Computed values

Task: estimate the rev-vdW-DF2 result for CH3NC(CH3)N/Cu(111).
Answer: shortest bond from adsorbate N to surface Cu 1.95 Å, longest C-N bond length within the adsorbate 1.46 Å and C-C bond length within the adsorbate 1.50 Å